Computed values

Au₅Ag₇ (Pmm2), neutral Ag vacancy (VAg) (site 4 of 5), 36-site supercell, μ_Ag at the Ag-rich limit | PET-OMAD-S (machine-learned potential) | formation energy 0.92 eV
InGaAl2P4 (R3m), neutral Al vacancy (site 2 of 2), 32-atom cell, from the pure elements | GGA-PBEsol | formation energy 4.72 eV
La₂SbTe₃ (P4/nmm), neutral Sb-on-Te antisite (SbTe) (site 2 of 3), 24-atom supercell, elemental reference states | SG4 (remark: doubtful) | formation energy 1.51 eV
Ge2HfTiO6 (R3m), neutral Ge vacancy (site 1 of 2), 40-atom cell, from the pure elements | r²SCAN | formation energy 2.64 eV
Ba₂Pt₆SnGe (C2/m), neutral interstitial Pt (Ptᵢ), 30-atom supercell, elemental reference states | optB88-vdW (remark: doubtful: it includes the strain energy of another functional's geometry) | formation energy 0.78 eV
AcZn₂PN₄ (I4̄2m), neutral P-on-Zn antisite (PZn), 32-atom supercell, elemental reference states | r2SCAN+D4 | formation energy 2.54 eV
In₂Ga₂PSb₃ (Cm), neutral In vacancy (VIn) (site 3 of 4), 48-atom supercell, elemental reference states | r²SCAN (remark: doubtful) | formation energy 1.83 eV
ScAl₂N₃ (P6̄m2), neutral Al vacancy (VAl) (site 3 of 3), 48-atom supercell, elemental reference states | HSE (remark: doubtful: it includes the strain energy of another functional's geometry) | formation energy 8.43 eV
Au₄InBiSb₂ (I4/mmm), neutral In-on-Bi antisite (InBi), 32-atom supercell, elemental reference states | r2SCAN+SOC (remark: doubtful: it includes the strain energy of another functional's geometry) | formation energy -0.68 eV
Zr₆CoAs₂ (P31m), neutral interstitial Zr (Zrᵢ), 27-atom supercell, elemental reference states | HSE (remark: doubtful: it includes the strain energy of another functional's geometry) | formation energy 5.20 eV
Mg₂Cd₂SeTe₃ (Pmm2), neutral Te vacancy (VTe) (site 2 of 2), 32-atom supercell, elemental reference states | revTPSS (remark: doubtful: it includes the strain energy of another functional's geometry) | formation energy 2.75 eV
ZrFeCo₄ (F4̄3m), neutral Fe vacancy (VFe), 24-atom supercell, elemental reference states | GGA-PBEsol | formation energy 2.04 eV
YScInN₃ (C2), neutral Sc-on-Y antisite (ScY) (site 2 of 2), 48-atom supercell, elemental reference states | r2SCAN+D3(BJ)-ATM+SOC (remark: doubtful: it includes the strain energy of another functional's geometry) | formation energy -0.28 eV
Cr₃Mn₃O₈ (C2/m), neutral O vacancy (VO) (site 2 of 3), 28-atom supercell, elemental reference states | r2SCAN+rVV10 (remark: not the ground state; doubtful: it includes the strain energy of another functional's geometry) | formation energy 5.36 eV
In₁₂GaSn₃ (P4/mmm), neutral interstitial Ga (Gaᵢ), 32-atom supercell, elemental reference states | PET-MAD-S 1.6 (machine-learned potential) | formation energy 0.38 eV
RuPt2CuAl2 (P-4m2), neutral Cu interstitial, 24-atom cell, from the pure elements | vdW-DF2 (remark: doubtful: it includes the strain energy of another functional's geometry) | formation energy 0.02 eV